DFT results

formula & symmetry & case & theory & result \\
\hline
Au2In & Amm2, #38 & (001) biaxial strain, ε = +3% & PBE & cell length a 4.528 Å; b-axis length 3.447 Å; c-axis lattice parameter 15.49 Å; crystallographic density D_x 13.97 g/cm³; average nearest-neighbour interatomic distance 2.899 Å; shortest Au–X distance (X in the first shell) 2.853 Å \\
NbTi3O8 & C2/m, #12 & (001) biaxial strain, ε = -2% & PBEsol & cell length a 9.125 Å; b-axis length 5.811 Å; c-axis lattice parameter 4.772 Å; crystallographic density D_x 4.784 g/cm³; average nearest-neighbour interatomic distance 1.953 Å; shortest Ti–X distance (X in the first shell) 1.945 Å \\